First-principles data

According to HSE06 on r²SCAN geometries, the 36 In atoms in In-Ga-Zn oxide (amorphous, 3:1:2 metal atomic ratio) (pristine, quenched model 5) (remark: such values missed their lab check, which had only other elements; a learned potential made the glass) has an average magnitude of the ¹¹⁵In quadrupole coupling constant C_Q over all In atoms of 207 MHz, a mean absolute ¹¹⁵In C_Q of the 4 InO4 sites of 254 MHz, a mean absolute ¹¹⁵In C_Q of the 20 InO5 sites of 205 MHz and a mean absolute ¹¹⁵In C_Q of the 12 InO6 sites of 195 MHz.
According to DFT (r2SCAN), the N-Si pair (N_Ge–Si_Ge) in diamond-cubic germanium (Fd-3m) (net spin moment: 0 μB for charge +1, 1 μB for charge 0) (remark: one charge would lose its carrier to a band) has a ΔQ (+1/0) of 5.67 amu^½ Å and a max. atomic displacement, +1/0 of 0.55 Å.
At the LAK on r²SCAN geometries level, a Ga atom (neighbours O at 1.80, 1.85 and 1.89 Å; nearest metal Zn at 2.73 Å; 2.25 Å from the defect) with the most spin in its sphere at an O vacancy holding one H (charge 0; as H on metal; the missing O was bonded to 2 In, 1 Ga and 1 Zn; nearest metals Zn at 2.1 Å, In at 2.2 Å, In at 2.2 Å, Ga at 2.2 Å and Zn at 3.4 Å) in In-Ga-Zn oxide (amorphous, 2:1:3 metal atomic ratio) (remark: a learned potential made the glass; this form is never the stable one in HSE06) shows a l = 0 component of the spin population in the atom's PAW augmentation sphere of 0.054 electrons, a p component of the local spin magnetization in the PAW sphere of 0.089 electrons and an atomic d spin population ρd within the PAW radius of 0.009 electrons.
At the B2GP-PLYP-D3(BJ)//ωB97X-D3(BJ) level, the gas-phase dissociative ionization e⁻ + AlCl2(NMe2) → AlCl2⁺ + NMe2 + 2 e⁻ (remark: not checked against measurements) shows a thermodynamic threshold (T = 0 K) of 11.83 eV.
According to r²SCAN-D4//PBE0-D3(BJ), the gas-phase reaction Ti(NMe2) → Ti + NMe2 (remark: not checked against measurements; a ground state's spin is unsure) has a bond dissociation enthalpy at 298 K of 329.0 kJ/mol.
According to PBE0-D3(BJ)/SMD//B3LYP-D4, the aqueous Ga(OH)2(H2O)-NHGa(OH)2(H2O) + NH3 reaction (Ga–N cleavage, GaN cluster model) (3 added explicit waters, c(etchant) = 1 mol/L, via initial addition of the new group to the metal) (remark: this method missed its lab check; includes the metal's uptake of water; the metal may hold too few waters; forms with a further bridge, which can be much lower, were left out) has a ΔGRC relative to isolated reactants (T = 25 °C) of -26.5 kJ/mol, a Gibbs free energy of the first transition state (Ga-N bond formation) relative to the separated reactants at 25 °C of 16.9 kJ/mol, a Gibbs energy with respect to the infinitely separated reactants of the intermediate with the bond intact and a new group other than water coordinated to the metal at 25 °C of -21.2 kJ/mol, a Gibbs free energy of TS2 (Ga–N bond cleavage) relative to the separated reactants at 25 °C of 36.1 kJ/mol and a relative Gibbs energy of the post-reaction complex (25 °C, separated reactants as zero) of -33.6 kJ/mol.
According to r²SCAN+rVV10, a shorted capacitor of tetragonal (P4mm) KNbO3 (001) between TiC(001) electrodes (17 cation planes thick, ending in NbO2, rock-salt TiC strained to fit the film, abrupt single-domain model, at the interface that the polarization points toward) (remark: not checked against measurements; the electrode is strained by up to 8.1%) has a number of contacts from film Nb to electrode C, normalized by interface area of 6.3 per nm², a min. contact length (film Nb to electrode C) of 2.14 Å, an average Nb(film)–C(electrode) bond length of 2.14 Å, a number of contacts from film O to electrode Ti, normalized by interface area of 12.7 per nm², a min. contact length (film O to electrode Ti) of 2.22 Å and an average O(film)–Ti(electrode) bond length of 2.22 Å.
At the ωB97X-D3(BJ) level, gaseous Si(NH2)3 (name: triamidosilicon) shows a zero-point energy EZP of 2.134 eV.
According to BEEF-vdW on rev-vdW-DF2 geometries, an ordered monolayer of the phosphonic acid C6H7O3P (R-PO(OH)2 → RPO3H* + ½ H2, R = phenyl) on clean Ta(110) (remark: not checked against measurements; a small difference, which magnifies errors) has an incremental reaction energy per added molecule (3.72 → 4.35 nm⁻², negative if exothermic) of -3.0 eV.
At the HISS level, O vacancy decorated with 2 H atoms near the amorphous HfO2/amorphous InGaZn4O7 interface (0.9 Å deep in a-InGaZn4O7, measured from interface 2) (remark: one site in one model; one charge is only metastable; the glass itself may hold the carrier; includes a wider rearrangement of the stack; the same calculation in HSE06 missed its lab check) shows a thermodynamic transition level ε(+2/0) relative to the valence band maximum of amorphous InGaZn4O7 of 4.09 eV.
At the r²SCAN+rVV10 level, α-cristobalite SiO2(101) (4.9 single silanols per nm²) with adsorbed N2 (molecularly adsorbed at 0.61 per nm²) shows a deformation energy of the surface of 0.02 eV, a distortion energy of the adsorbate, E_dist,ads of 0.00 eV, an adsorbate-surface interaction energy relative to the deformed fragments of -0.19 eV, a nonlocal dispersion contribution to the adsorption energy of -0.09 eV, an adsorption ΔZPE of 0.02 eV and a highest adsorbate harmonic frequency of 2428 cm⁻¹.
According to hybrid DFT (HSE06), a Re dopant on a Si site in β-trisilicon tetranitride (ground-state configuration in each charge state) (remark: not checked against measurements) has a lowest of the three principal elastic dipole components, charge -1, Fermi level pinned to the VBM (positive = lattice dilation) of 5.3 eV, an elastic dipole tensor, middle principal component, q = -1, EF at VBM, positive if the defect expands the lattice of 17.1 eV and a maximum eigenvalue of the elastic dipole tensor Pij for q = -1 and EF = E_VBM (positive = expansive) of 18.3 eV.